Calculated properties

Within DFT (PBEsol), Ni$_{3}$PtFe$_{4}$ (C2/m, no. 12) (-1% equibiaxial strain in (001)) is found to have a DOS within ~0.2 eV of E$_{F}$ of 0.621 states/eV per atom, a spin polarization near E$_{F}$ of -34.80 %, a largest local magnetic moment (spin contribution) of 2.605 μ_B, a strain-induced change in total energy of 3.741 meV/atom and a direction-averaged in-plane stress σ$_{ip}$ (positive for tension) of -5.098 GPa. GeSb$_{2}$Te$_{4}$ (I$\bar{4}$m2, no. 119) was studied in DFT (LDA), where its atomic volume equals 30.2 Å^3/atom.